the reaction Ru(CH3)Cp(CO)2* + O* → Ru(CH2)Cp(CO)2* + OH* on Ru(0001) precovered with 10.1 O per nm², 1.59 nm² cell by harmonic transition-state theory on optB88-vdW//rev-vdW-DF2 (remark: the same calculation in rev-vdW-DF2 missed its lab check on clean surfaces' barriers; the barrier may be too high, as the path starts above the reactants' lowest state; may be too fast, as any rise to the separated fragments isn't counted) → log10 k_fwd (s⁻¹ per site, unit coverages) at 200 °C -1.4, log10 k_fwd (s⁻¹ per site, unit coverages) at 300 °C 1.5, log10 k_fwd (s⁻¹ per site, unit coverages) at 400 °C 3.5
surface step RhCl(PF3)2* + Al* → Rh(PF3)2* + AlCl* on the (211) face of rhodium by harmonic transition-state theory on optB88-vdW//rev-vdW-DF2 (remark: the same calculation in rev-vdW-DF2 missed its lab check on barriers; a bond is so stretched that an adsorbate may be little more than its pieces; the barrier may be far too high, as the path may not begin at the reactant's lowest pose; the path may not begin at the reactant's pose; further bonds break past the saddle) → log10 k_fwd (s⁻¹ per site, unit coverages) at 200 °C 5.1, log10 k_fwd (s⁻¹ per site, unit coverages) at 300 °C 6.3, log10 k_fwd (s⁻¹ per site, unit coverages) at 400 °C 7.2